Calculated properties

Crystal & Symmetry & Case & Functional & Result \\
\hline
HgSn$_2$Pb$_2$S$_5$ & Cm, #8 & (010) plane strained biaxially by +1.5%, remaining dimensions unchanged & DFT-HSE06 & theoretical minimum vertical band gap 1.123 eV; total energy per atom referenced to zero strain 3.486 meV per atom; mean in-plane stress σ$_∥$ (positive = tensile) 1.365 GPa \\
Zn$_3$HgMg$_2$Te$_6$ & P3m1, #156 & - & DFT-r2SCAN & lattice parameter along the a axis 4.455 Å; cell length c 21.93 Å; density 5.335 g/cm^3; average nearest-neighbor distance 2.697 Å \\